Simulation summary

Task: estimate the DFT (r2SCAN) result for the (110) face of Sc₄TiIn₅ (space group P4/mmm) (8.8 Å thick layer).
Answer: surface energy per unit area 1.07 J m⁻²

Task: estimate the DFT-LDA result for the (100) face of SrIr₂In₂ (space group I4/mmm) (9.0 Å thick layer) (remark: doubtful: it includes the strain energy of another functional's geometry).
Answer: surface energy per unit area 1.33 J m⁻²

Task: estimate the DFT (PBEsol) result for a neutral Rh vacancy (9-fold site) in HfRhSn (space group P-62c) (36-atom cell, from the pure elements).
Answer: formation enthalpy 1.97 eV

Task: estimate the DFT (r2SCAN) result for the (100) face of Sc₂Cu₂Sn (space group Cmmm) (8.3 Å thick layer).
Answer: average nearest-neighbor distance 2.585 Å, extent of the slab's atomic coordinates along the surface normal 6.200 Å and shortest interatomic contact 2.431 Å

Task: estimate the HISS result for the (010) face of NaAuSe₂ (space group P2₁/c) (12.5 Å thick layer).
Answer: computed energy band gap 0.93 eV

Task: estimate the GAM result for a film with its surfaces parallel to the (110) planes of MgZnTe₂ (thickness of about 11 Å, with substitution of the outermost Te by S).
Answer: conduction band minimum below the vacuum level 3.59 eV

Q: What does hybrid DFT (HSE06) give for the (001) face of Ti₂Nb₂C₃ (space group C2/m) (10.5 Å thick layer)?
A: The vacuum work function is 3.28 eV.

Q: What does hybrid DFT (HSE06) give for the (110) face of Cu₂HfSe₃ (space group C2/m) (7.5 Å thick layer)?
A: The surface energy per unit area is 0.44 J m⁻².

Q: What does PBEsol+SOC give for Sc₂Fe₃Al (space group P6₃/mmc)?
A: The average DOS within approximately ±0.4 eV of the Fermi level is 0.925 states/eV per atom, the highest spin magnetic moment among all atomic sites is 1.381 μB and the maximum on-site orbital magnetic moment (absolute value) is 0.044 μB.

Q: What does PET-MAD-S 1.6 (machine-learned potential) give for a strontium dopant on a silver site in L12 Pt₃Ag (site fraction 1/8)?
A: The substitutional energy is -0.97 eV.

Q: What does DFT (r2SCAN) give for the (101) face of CaTaGe (space group P4/nmm) (10.8 Å thick layer)?
A: The average nearest-neighbor distance is 2.775 Å, the extent of the slab's atomic coordinates along the surface normal is 9.781 Å and the shortest interatomic contact is 2.581 Å.

Q: What does DFT (PBEsol) give for KCO₂H (space group Cmcm)?
A: The volume is 13.7 A^3/atom.

Task: estimate the DFT (PBEsol) result for a film with its surfaces parallel to the (110) planes of SrCaSn (thickness of about 11 Å, with substitution of the outermost Ca by Pb) (remark: doubtful: the gap is so narrow that the bands may be crossed or inverted).
Answer: computed smallest direct gap 0.129 eV

Task: estimate the mBEEF result for a rhenium dopant on a bismuth site in GeBi₂Te₄ (space group R3̄m) (site fraction 1/8) (remark: doubtful: it includes the strain energy of another functional's geometry).
Answer: substitutional energy 2.53 eV

Task: estimate the HSE06+D3(BJ) result for an atomically thin sheet of CaSn₂S₅ (space group Pmmn) (number of layers: 2).
Answer: conduction band minimum below the vacuum level 4.68 eV

Q: What does rVV10 give for an atomically thin sheet of tin diselenide (space group R3̄m) (number of layers: 3)?
A: The ionization potential (IP) is 6.08 eV.

Q: What does DFT (r2SCAN) give for a neutral La-on-Co antisite in LaCoSb2 (space group P4/nmm) (32-atom cell)?
A: The average nearest-neighbor outward relaxation at the defect site is 0.382 Å and the greatest distance moved by any host atom is 0.407 Å.

Task: estimate the TASK result for Sn₂SiSeS₃ (space group Cm).
Answer: conduction-band effective mass 0.63 m_e

Q: What does DFT (PBEsol) give for MnFe3Co2SnSi (space group P-4m2)?
A: The average DOS within approximately ±0.4 eV of the Fermi level is 0.779 states/eV per atom, the highest spin magnetic moment among all atomic sites is 2.791 μB and the alloy formation enthalpy from the P4̄m2 parent compounds Mn₄Co₂SnSi and Fe₄Co₂SnSi is -4.519 meV/atom.

Q: What does HSE03 give for HfMo₃Se₂Te₆ (space group P3m1)?
A: The average DOS within approximately ±0.4 eV of the Fermi level is 0.177 states/eV per atom.

Q: What does r2SCAN+SOC give for an arsenic dopant on a phosphorus site in BaIr₈P₄ (space group P1̄) (site fraction 1/8)?
A: The average DOS within approximately ±0.4 eV of the Fermi level is 0.396 states/eV per atom.

Task: estimate the r2SCAN+D3(BJ) result for Y₄O₂IBr₃ (space group Cm).
Answer: mass density 4.726 g/cm3, average nearest-neighbor distance 2.509 Å, cell length a 20.36 Å, unit cell dimension b 3.920 Å, lattice parameter c 6.687 Å and ∠(a, c) of the conventional cell 96.64 deg

Task: estimate the DFT (PBEsol) result for a (10-10) film of Mg6La2Ge3 (about 7 Å thick (on the ordered crystal's own axes), with Pb for the outermost Ge).
Answer: vacuum work function 3.80 eV

Task: estimate the DFT-LDA result for HfNb₂Ir₉ (space group P3̄m1).
Answer: average DOS within approximately ±0.4 eV of the Fermi level 0.481 states/eV per atom

Q: What does SCAN+rVV10 give for AgZrPO₅ (space group C2/c)?
A: The computed maximum bandgap in the neighbourhood of the Fermi energy is 3.300 eV and the computed occupied-unoccupied gap is 3.300 eV.

Q: What does DFT (PBEsol) give for the neutral antimony self-interstitial in InGaAsSb (space group I2₁2₁2₁) (supercell size: 32 atoms)?
A: The greatest distance moved by any host atom is 1.538 Å.

Q: What does rev-vdW-DF2 give for Mg₁₂In₃Ga (space group P4/mmm) (remark: doubtful)?
A: The average DOS within approximately ±0.4 eV of the Fermi level is 0.388 states/eV per atom.

Task: estimate the DFT (PBEsol) result for the (010) face of AgIn₅ (space group Cmmm) (13.1 Å thick layer) (remark: doubtful).
Answer: average DOS within approximately ±0.2 eV of the Fermi level 0.398 states/eV per atom

Task: estimate the r2SCAN+rVV10 result for fluorite-type PtSn₂.
Answer: average DOS within approximately ±0.4 eV of the Fermi level 0.336 states/eV per atom

Q: What does DFT (PBEsol) give for the (112̄0) face of Cs₂NaFeH₆ (space group P3̄m1) (6.2 Å thick layer)?
A: The extent of the slab's atomic coordinates along the surface normal is 4.633 Å and the shortest interatomic contact is 1.564 Å.

Q: What does SG4 give for the (100) face of LaRu₂SiAs (space group I4mm) (12.6 Å thick layer)?
A: The vacuum work function is 3.93 eV.

Task: estimate the DFT (r2SCAN) result for the (112̄0) face of V₄AuAsN₂ (space group P6̄m2) (7.5 Å thick layer).
Answer: surface energy per unit area 1.76 J m⁻²